Simulation summary

We ran r2SCAN+rVV10 on HCl on the 2×1 Si(100) surface, each dimer half NH2- and half H-terminated, with the NH2 ends all on one side of the row (coverage 0.85 per nm², reacted: split into Cl (unbound) and H (on N), 1 Cl-H bond opened) (remark: not checked against measurements; other products may be lower) and found that its reactive adsorption energy from the gas (negative if exothermic) is -0.91 eV.
We ran ωB97M-V//r2SCAN+rVV10 on AlHMe2 adsorbed on bare α-Al2O3(0001) (coverage 0.73 per nm², reacted: split into AlCH3 (on O), H (on Al) and CH3 (on Al), 1 Al-H and 1 Al-C bonds opened) (remark: not checked against measurements; counts from the monomer, though the vapour can be largely dimers) and found that its reactive adsorption energy from the gas (negative if exothermic) is -4.38 eV.
We ran ωB97M-V//r2SCAN+rVV10 on SiCl4 adsorbed on bare zinc-blende ZnS(110) (coverage 0.82 per nm², reacted: split into SiCl3 (on S and Zn) and Cl (on Zn), 1 Si-Cl bond opened) (remark: the same calculation in r2SCAN+rVV10 missed its lab check; other products may be lower) and found that its reactive adsorption energy from the gas (negative if exothermic) is -0.75 eV.
We ran vdW-DF2 on ZnMe2 adsorbed on bare Ru(0001) (coverage 0.99 per nm², reacted: split into ZnCH3 (on Ru) and CH3 (on Ru), 1 Zn-C bond opened) (remark: the same calculation in r2SCAN+rVV10 missed its lab check; other products may be lower) and found that its reactive adsorption energy from the gas (negative if exothermic) is -1.25 eV.